Simulation summary

crystal  case  theory  remark  result
Me-amd adsorbed on Ru(10-15) precovered with 3.0 O per nm²  1.35 nm² cell, Me-amd: N,N'-dimethylacetamidinate  RPBE//rev-vdW-DF2  the same calculation in rev-vdW-DF2 missed its lab check on clean surfaces  E_f [CH4(g)/NH3(g)/H2(g) reference] 4.56 eV; ΔE_ads relative to the clean surface (positive = weaker adsorption) 0.53 eV
CH on Rh(211) with 5.6 preadsorbed C atoms per nm²  1.07 nm² of surface per periodic cell  r2SCAN+rVV10//rev-vdW-DF2  the same calculation in rev-vdW-DF2 missed its lab check on clean surfaces; the layer rearranges into a lower form than its reference; the slab's lower magnetic state isn't used  formation energy w.r.t. CH4(g) + H2(g) 0.75 eV; ΔE_ads relative to the clean surface (positive = weaker adsorption) 0.25 eV
C2H5 adsorbed on Ir(111) precovered with 1.9 hfac per nm²  1.61 nm² cell, hfac: hexafluoroacetylacetonate  r2SCAN+rVV10//rev-vdW-DF2  the same calculation in rev-vdW-DF2 missed its lab check on clean surfaces  formation energy w.r.t. CH4(g) + H2(g) 0.78 eV
near-interface V_C at SiO2/4H-SiC(1-100)  1.2 Å into the 4H-SiC from interface 2, at a site bonded to 4 Si, Fermi level at the VBM of 4H-SiC, against graphite  hybrid DFT (HSE06)  one site in one model; not checked against measurements  E_form(q = +1) 3.14 eV; E_form(q = 0) 4.43 eV; E_form(q = -1) 7.37 eV
AlHCl adspecies on the Al termination of NiAl(100)  -  r2SCAN+rVV10//rev-vdW-DF2  the same calculation in rev-vdW-DF2 missed its lab check  E_f relative to Al(s) and HCl(g) -2.62 eV
CHC(O)O_ads on platinum (111)  -  rev-vdW-DF2  this method missed its lab check  E_f [CH4(g)/H2O(g)/H2(g) reference] 3.45 eV
Ti on Ga's site near the interface of amorphous Al2O3 on amorphous InGa3Zn2O8  0.4 Å into the amorphous InGa3Zn2O8 from interface 1, at a site bonded to 4 O, Fermi level at the VBM of amorphous InGa3Zn2O8, against hcp Ti and α-Ga  HISS  one site in one model; a hybrid's energy for a metal is a doubtful reference; not checked against measurements  E_form(q = +1) -6.98 eV; E_form(q = 0) -3.16 eV
AlH2 adsorbed on Al/Cu-terminated η2-CuAl(001) (axes b < c < a)  -  RPBE//rev-vdW-DF2  the same calculation in rev-vdW-DF2 missed its lab check  E_f relative to Al(s) and H2(g) -0.18 eV